First-principles data

Within HSE06 hybrid DFT, Sb_Hf in monoclinic HZO (Pc, #7) (polar orthorhombic phase, Hf and Zr in alternate (001) planes, charge -2, spin 1/2, about C1 symmetry, nucleus: Zr with 7 O at 2.13 to 2.35 Å, with the most spin) (remark: hardly checked against measurements for such a metal; this charge is never the stable one; a lower, rearranged state exists; much of the isotropic part may be the PAW potential's error; the isotropic part is numerically unsure by about 3 MHz; the orbital term is left out, and may be large; the isotropic part lacks core polarization) is found to have an isotropic component of the ⁹¹Zr hyperfine tensor of 45.1 MHz. An O_i-O_i pair in m-zirconia (charge +1, spin 1/2, about C1 symmetry, nucleus: Zr with 8 O at 2.05 to 2.83 Å, 2.83 Å from the atom with the most spin) was studied in PBEsol on HSE06 geometries (remark: the isotropic part is numerically unsure by about 3 MHz; the isotropic part lacks core polarization), where its isotropic component of the ⁹¹Zr hyperfine tensor equals -5.00 MHz. Zr on Si's site in beta-Si3N4 (P63/m) (charge -1, spin 1/2, about Cs symmetry, nucleus: Zr with 5 N at 2.02 to 2.70 Å, part of the defect and with the most spin) was studied in HSE06 hybrid DFT (remark: hardly checked against measurements for such a metal; much of the isotropic part may be the PAW potential's error; the isotropic part is numerically unsure by about 3 MHz; the orbital term is left out, and may be large; the isotropic part lacks core polarization), where its isotropic component of the ⁹¹Zr hyperfine tensor equals 39.9 MHz. Zr_Al in α-alumina (R-3c, #167) (charge -1, spin 1, about C3 symmetry, nucleus: Zr with 6 O at 2.12 to 2.23 Å, part of the defect and with the most spin) was studied in r²SCAN on HSE06 geometries (remark: hardly checked against measurements for such a metal; much of the isotropic part may be the PAW potential's error; the isotropic part is numerically unsure by about 3 MHz; the orbital term is left out, and may be large; the isotropic part lacks core polarization; in a test radical the isotropic part was over 25% off the all-electron value), where its isotropic component of the ⁹¹Zr hyperfine tensor equals 136 MHz.